DFT results

We ran revPBE on a (111) slab of elemental rhodium (Fm$\bar{3}$m, No. 225) (6.6 Å thick) (remark: doubtful: it includes the strain energy of another functional's geometry) and found that its surface formation energy is 1.82 J/m².
When a (11$\bar{2}$0) slab of EuGe2-type calcium disilicide (7.7 Å thick) is calculated with MACE-MPA-0 (machine-learned potential), the surface formation energy is 0.78 J/m².
When a (010) slab of AuCuIn$_2$O$_4$ (C2/m, No. 12) (6.6 Å thick) is calculated with PET-OMat-S+D3(BJ) (machine-learned potential), the surface formation energy is 1.09 J/m².
We ran PET-MAD-S 1.6 (machine-learned potential) on a (110) slab of SnSeS (Imma, No. 74) (10.6 Å thick) and found that its surface formation energy is 0.35 J/m².
When a (11$\bar{2}$0) slab of Sn$_2$GeSeTe$_2$ (P3m1, No. 156) (8.5 Å thick) is calculated with PBEsol, the surface formation energy is 0.32 J/m².
We ran EAM (force field) on a (0001) slab of Cu$_2$Al$_3$ (P$\bar{3}$m1, No. 164) (15.2 Å thick) and found that its surface formation energy is 0.99 J/m².
When a (11$\bar{2}$0) slab of Cd$_5$S$_4$Se (R3m, No. 160) (4.2 Å thick) is calculated with PET-OMAD-S (machine-learned potential), the surface formation energy is 0.34 J/m².
When a (11$\bar{2}$0) slab of RhCo (P$\bar{6}$m2, No. 187) (5.2 Å thick) is calculated with PET-OMat-S (machine-learned potential), the surface formation energy is 2.40 J/m².
We ran PBE on a (100) slab of BaLiTeF (P4/nmm, No. 129) (8.9 Å thick) (remark: doubtful: it includes the strain energy of another functional's geometry) and found that its surface formation energy is 0.54 J/m².
When a (11$\bar{2}$0) slab of SnSiC$_2$ (R3m, No. 160) (5.0 Å thick) is calculated with PET-OMat-S (machine-learned potential), the surface formation energy is 1.76 J/m².
We ran WC on a (010) slab of GeSiO$_4$ (Cmmm, No. 65) (9.2 Å thick) (remark: doubtful: it includes the strain energy of another functional's geometry) and found that its surface formation energy is 1.24 J/m².
When a (11$\bar{2}$0) slab of Ga$_4$AlSb$_5$ (R3m, No. 160) (6.5 Å thick) is calculated with PBE+D3 (remark: doubtful: it includes the strain energy of another functional's geometry), the surface formation energy is 0.67 J/m².
When a (100) slab of Ta$_4$NbC$_5$ (C2/m, No. 12) (9.1 Å thick) is calculated with r2SCAN (remark: doubtful: it includes the strain energy of another functional's geometry), the surface formation energy is 3.42 J/m².
We ran Stillinger-Weber (force field) on a (11$\bar{2}$0) slab of HgZnSSe (R3m, No. 160) (8.1 Å thick) and found that its surface formation energy is 0.79 J/m².
We ran LDA on a (110) slab of B2 TiZn (Pm$\bar{3}$m, No. 221) (4.4 Å thick) (remark: doubtful: it includes the strain energy of another functional's geometry) and found that its surface formation energy is 2.08 J/m².
When a (010) slab of Y$_2$AlSnSi$_2$ (C2/m, No. 12) (4.2 Å thick) is calculated with PBEsol, the surface formation energy is 1.10 J/m².
When a (11$\bar{2}$0) slab of CsLiS (P6$_3$/mmc, No. 194) (6.4 Å thick) is calculated with r2SCAN, the surface formation energy is 0.35 J/m².
We ran PBE on a (001) slab of rock-salt scandium monophosphide (15.9 Å thick) and found that its surface formation energy is 0.75 J/m².
When a (100) slab of orthorhombic platinum monogermanide (8.7 Å thick) is calculated with rSCAN (remark: doubtful: it includes the strain energy of another functional's geometry), the surface formation energy is 1.45 J/m².
When a (110) slab of c-boron monophosphide (4.8 Å thick) is calculated with PBEsol, the surface formation energy is 2.21 J/m².
We ran optB88-vdW on a (010) slab of D011 nickel trialuminide (7.3 Å thick) (remark: doubtful: it includes the strain energy of another functional's geometry) and found that its surface formation energy is 1.67 J/m².
We ran PBEsol on the (001) surface of WC (Cmcm) (4.5 Å film) and found that its surface formation energy is 3.79 J/m². Experiment gives WC (P-6m2) a mean surface energy of 2.8 J/m².
When the (11-20) surface of MgZn3S2Se2 (P3m1) (10.0 Å film) is calculated with PET-OMAD-S+D3(BJ) (machine-learned potential), the surface formation energy is 0.64 J/m².
We ran PBEsol on the (100) surface of PtBi2 (I4/mmm) (10.2 Å film) and found that its surface formation energy is 0.56 J/m².
We ran MACE-MPA-0 (machine-learned potential) on a (11$\bar{2}$0) slab of Zn$_5$S$_2$Se$_2$Te (R3m, No. 160) (6.0 Å thick) and found that its surface formation energy is 0.27 J/m².
We ran MACE-MPA-0 (machine-learned potential) on a (11$\bar{2}$0) slab of HfTaNbC$_3$ (P3m1, No. 156) (6.4 Å thick) and found that its surface formation energy is 2.85 J/m².
When a (100) slab of Al$_3$In (I4/mmm, No. 139) (4.2 Å thick) is calculated with PET-OMat-S (machine-learned potential), the surface formation energy is 0.57 J/m².
When a (001) slab of frohbergite (iron ditelluride) (9.7 Å thick) is calculated with PBE (remark: doubtful), the surface formation energy is 0.96 J/m².
When the (11-20) surface of delta-WN (P-6m2) (7.1 Å film) is calculated with r2SCAN, the surface formation energy is 1.96 J/m².
When the (010) surface of ScInN2 (C2/m) (8.1 Å film) is calculated with SevenNet-l3i5 (machine-learned potential), the surface formation energy is 1.75 J/m².
When the (11-20) surface of TiAl (P-6m2) (5.7 Å film) is calculated with PBE (remark: doubtful: it includes the strain energy of another functional's geometry), the surface formation energy is 1.47 J/m².
When a (100) slab of CrCo$_2$ (I4/mmm, No. 139) (9.8 Å thick) is calculated with MEAM (force field), the surface formation energy is 1.98 J/m².